DFT results

- V3TaTi2C4 [C2, no. 5]: r²SCAN average distance between Ta and its 4 nearest neighbours 2.123 angstrom, average distance between V and its 4 nearest neighbours 2.032 angstrom
- Y2TaNbO8 [C2]: r²SCAN average distance between Ta and its 4 nearest neighbours 1.904 angstrom, average distance between Nb and its 4 nearest neighbours 1.892 angstrom